| crystal | case | functional | remark | base-10 logarithm of the per-site reverse rate constant in s⁻¹ at 300 °C and unit coverages |
|---|---|---|---|---|
| ligand detachment from adsorbed Ir(cyclo[CCHCHCHCH])(cod) to form Ir(cod)* and cyclo[CCHCHCHCH]* on Ir(100) | cod: 1,5-cyclooctadiene | harmonic transition-state theory on rev-vdW-DF2 | this method missed its lab check on barriers; only an estimate, as no saddle converged | 11.8 |